Calculated properties

r²SCAN+rVV10 predicts that a freestanding anatase (I41/amd) TiO2 (100) slab with 8 cation layers (2×1 cell, with 7 H2O taken up on each face per 72 Å² cell) (remark: not checked against measurements) has a diagonal component of the surface stress tensor along the 7.55 Å cell edge (tension positive) of 0.92 N/m, a surface stress ⊥ 7.55 Å cell edge (+ tensile, − compressive) of 0.98 N/m and a magnitude of the shear component of the surface stress along the 7.55 Å axis of 0.00 N/m.